{"compound": "fluorinated wurtzite ZnO(10-10), with 11.9 F per nm²", "system": "reaction Zn* + F* + C2H6(g) → Zn(C2H5)* + HF(g) at a top Zn atom (originally bonded to 4 F and 1 O), 1.34 nm² cell", "method": "r2SCAN+rVV10", "remark": "not checked against measurements; the surface is metastable, as it has a lower form", "reaction energy of the ligand's uptake [eV]": 1.61}
{"compound": "amorphous HfO2 with 6.7×10¹⁴ OH/cm²", "system": "reaction O-H* + Ru(tmm)(CO)3 → O-Ru(CO)3(tmm·H)* (Ru(tmm)(CO)3 = tricarbonyl(trimethylenemethane)ruthenium) at a full inhibitor layer of acetylacetone (enol) (bound by Hacac + OH* → C5H7O2* + H2O; 3.3 per nm²), less one molecule per cell,, lateral cell area 1.19 nm², under 10 Pa of gas", "method": "transition-state theory on rev-vdW-DF2//r2SCAN+rVV10", "remark": "not checked against measurements; a higher saddle may lie on the way; an unconfirmed saddle; one patch of a glass that a learned potential made; with estimated vibrations", "log10 of the rate constant of the reaction from the adsorbed state in s⁻¹ (250 °C)": -7.0}